{"compound": "tantalum(II) oxide", "space_group": "#221", "method": "DFT (r2SCAN)", "resistivity temperature coefficient α at room temperature [% per K]": 0.38, "ρ(77 K) [micro-ohm cm]": 2.9, "lowest 8 nm nanowire resistivity among the three axes at room temperature [micro-ohm cm]": 38, "current-weighted average electron MFP ⟨ℓ⟩ at room temperature [nm]": 6.6, "transport relaxation time τ_tr (Drude model, 300 K) [fs]": 8.3, "carrier thermal conductivity at room temperature according to the Wiedemann–Franz law [W/mK]": 36}
{"compound": "MgGa2Te2Se2", "space_group": "C2", "method": "r2SCAN and r2SCAN+rVV10", "max. EO coefficient r_ij [pm/V]": 4.77, "largest EO figure of merit n³r [pm/V]": 87.2, "largest n³r divided by the dielectric constant along the field [pm/V]": 9.13}
{"compound": "SrGeOSe2", "space_group": "#19", "method": "DFT (r2SCAN)", "remark": "signs depend on the cell's orientation", "piezoelectric matrix element e14 (stress-charge form) [C m⁻²]": -0.19, "piezoelectric matrix element e25 (stress-charge form) [C m⁻²]": 0.01, "piezoelectric matrix element e36 (stress-charge form) [C m⁻²]": -0.18}
{"compound": "CuC2NH2Br", "space_group": "#2", "method": "r2SCAN+rVV10", "vibrational free energy F_vib at T = 50 K [meV/atom]": 158, "vibrational free energy F_vib at T = 100 K [meV/atom]": 155, "vibrational free energy F_vib at T = 200 K [meV/atom]": 143, "vibrational free energy F_vib at T = 298 K [meV/atom]": 126, "vibrational free energy F_vib at T = 600 K [meV/atom]": 47, "vibrational free energy F_vib at T = 1000 K [meV/atom]": -100}
{"compound": "silver hexafluorotitanate", "space_group": "#162", "system": "CB electrons", "method": "r2SCAN + SOC", "remark": "The electrons are so heavy that they may hop rather than move in bands, which the calculation assumes", "maximum S²σ/τ at room temperature [×10¹⁰ W/(m K² s)]": 15, "maximum S²σ/τ at 600 K [×10¹⁰ W/(m K² s)]": 11, "maximum S²σ/τ at 900 K [×10¹⁰ W/(m K² s)]": 7.9}
{"compound": "CeB4O6(OH)2Cl", "space_group": "Cc", "method": "r2SCAN+U", "vibrational free energy F_vib at T = 50 K [meV/atom]": 136, "vibrational free energy F_vib at T = 100 K [meV/atom]": 135, "vibrational free energy F_vib at T = 200 K [meV/atom]": 130, "vibrational free energy F_vib at T = 298 K [meV/atom]": 119, "vibrational free energy F_vib at T = 600 K [meV/atom]": 60, "vibrational free energy F_vib at T = 1000 K [meV/atom]": -65}
{"compound": "La2ZnPdO6", "space_group": "#14", "method": "DFT (r2SCAN)", "per-axis rms displacement of La atoms from equilibrium at 0 K [Å]": 0.034, "per-axis rms displacement of Zn atoms from equilibrium at 0 K [Å]": 0.040, "per-axis rms displacement of Pd atoms from equilibrium at 0 K [Å]": 0.029, "per-axis rms displacement of O atoms from equilibrium at 0 K [Å]": 0.058}
{"compound": "Gd3FeO6", "space_group": "Cmc21", "method": "r2SCAN+U", "rms vibrational amplitude of O in the a direction at 298 K [Å]": 0.083, "root-mean-square displacement of oxygen atoms along b at 298 K [Å]": 0.080, "u_rms of O along c at 298 K [Å]": 0.078}
{"compound": "ordered Mg0.75Cd0.25O", "space_group": "#47", "system": "at 600 K", "method": "DFT (r2SCAN)", "lattice contribution to the thermal conductivity parallel to a [W/mK]": 5.4, "lattice thermal conductivity κ_l in the b direction [W/mK]": 3.8, "c-axis lattice thermal conductivity [W/mK]": 3.1}
{"compound": "SrPtRuO6", "space_group": "#149", "system": "at 600 K", "method": "DFT (r2SCAN)", "median mean free path of heat carriers [nm]": 9.3, "median velocity of the phonons responsible for heat conduction [km/s]": 2.4, "median lifetime of heat-carrying phonons [ps]": 4.3}
{"compound": "TaRu3", "space_group": "#187", "system": "at 300 K", "method": "DFT (r2SCAN)", "median mean free path of heat carriers [nm]": 17, "median velocity of the phonons responsible for heat conduction [km/s]": 2.3, "median lifetime of heat-carrying phonons [ps]": 6.8}
{"compound": "ordered In1.75Ga0.25O3", "space_group": "#15", "system": "hole transport", "method": "r2SCAN + SOC", "remark": "The holes are so heavy that they may hop rather than move in bands, which the calculation assumes", "Seebeck coefficient at 900 K and a carrier concentration of 1e+18 cm⁻³ [uV/K]": 876, "Seebeck coefficient at 900 K and a carrier concentration of 1e+19 cm⁻³ [uV/K]": 680, "Seebeck coefficient at 900 K and a carrier concentration of 1e+20 cm⁻³ [uV/K]": 482, "Seebeck coefficient at 900 K and a carrier concentration of 1e+21 cm⁻³ [uV/K]": 284}